* YAg3Cl6 (space group R-3): r2SCAN+rVV10 formation energy per atom -1.46 eV per atom
* RbBiMgPdO$_{6}$ (space group P312, trigonal): r2SCAN+rVV10 bulk modulus B$_{0}$ 54 GPa